Formula  Symmetry  System  Theory  Result
thortveitite-type indium pyrosilicate  -  (001)-oriented surface, terminated by a half-occupied layer of In, with 2 O beneath, from the bulk band edges  r²SCAN  ionization potential 8.14 eV
Sc₃Zn₅  I4/mmm  (001)-oriented surface, ScZn-terminated, with 2 Zn beneath  r²SCAN  work function φ 3.28 eV